DFT results

## H2Se adsorbed on bare α-Al2O3(0001), coverage 0.73 per nm², intact
r2SCAN+rVV10 results
remark: not checked against measurements; at best metastable, as a reacted form is lower in r2SCAN+rVV10
E_ads (negative for stable adsorption): -0.96 eV

## Cl atom adsorbed on Mo(321) at a B precoverage of 23.4 nm⁻², slab cell with a surface area of 1.11 nm²
r2SCAN+rVV10//rev-vdW-DF2 results
remark: the same calculation in rev-vdW-DF2 missed its lab check on clean surfaces; the surface itself rearranges; the layer rearranges into a lower form than its reference
adsorption energy (negative values indicate binding): -3.01 eV
E_ads − E_ads(clean surface), positive if weaker: 1.88 eV

## sulfur atom bound to the bare iridium(111) surface, areal density of adsorbates: 0.98 nm⁻²
r2SCAN+rVV10 results
remark: this method missed its lab check
E_ads (negative for stable adsorption): -5.65 eV

## trisilylamine adsorbed on Si(100)-(2×1), with one H on each dimer atom, coverage 0.85 per nm², intact
ωB97M-V//r2SCAN+rVV10 results
remark: not checked against measurements
E_ads (negative for stable adsorption): -0.58 eV

## AlCl3 adsorbed on Ge(100)-(2×1), with one Cl on each dimer atom, coverage 0.78 per nm², intact
HSE06-D3//r2SCAN+rVV10 results
remark: not checked against measurements; counts from the monomer, though the vapour can be largely dimers
E_ads (negative for stable adsorption): -0.98 eV

## MoCl5 on wurtzite-type ZnO(10-10) bearing 3.0 singly coordinated OH, 3.0 bridging OH and 3.0 molecular H2O per nm², coverage 0.75 × 10¹⁴ cm⁻², molecular state
rev-vdW-DF2//r2SCAN+rVV10 results
remark: not checked against measurements; at best metastable, as a reacted form is lower in r2SCAN+rVV10; a bond of the surface opens
E_ads (negative for stable adsorption): -2.34 eV

## NH adsorbed on the clean Cu(111) surface, coverage 1.14 × 10¹⁴ cm⁻², molecular state
RPBE results
remark: the same calculation in r2SCAN+rVV10 missed its lab check
E_ads (negative for stable adsorption): -3.31 eV

## octafluorocyclobutane adsorbed on bare monoclinic HfO2(-111), coverage 0.76 × 10¹⁴ cm⁻², molecular state
rev-vdW-DF2//r2SCAN+rVV10 results
remark: not checked against measurements
E_ads (negative for stable adsorption): -0.41 eV

## atomic bromine adsorbed on Al-terminated Al3Ta(110)
rev-vdW-DF2 results
remark: this method missed its lab check
adsorption energy (negative values indicate binding): -3.42 eV
formation energy referenced to gas-phase HBr and H2: -1.73 eV

## cyclo-CH2CH2CH2CH2CH2CH2CHCH adsorbed on Ru(0001)
RPBE//rev-vdW-DF2 results
remark: the same calculation in rev-vdW-DF2 missed its lab check
adsorption energy (negative values indicate binding): -0.31 eV
formation energy referenced to gas-phase CH4 and H2: 7.76 eV

## SiH(NMe2)3 adsorbed on bare RuAl(110), coverage 1.00 per nm², intact
r2SCAN+rVV10 results
remark: this method missed its lab check; at best metastable, as a reacted form is lower in r2SCAN+rVV10
E_ads (negative for stable adsorption): -1.62 eV

## tBuOH adsorbed on bare W(110), coverage 0.88 × 10¹⁴ cm⁻², molecular state
r2SCAN+rVV10 results
remark: this method missed its lab check
E_ads (negative for stable adsorption): -1.21 eV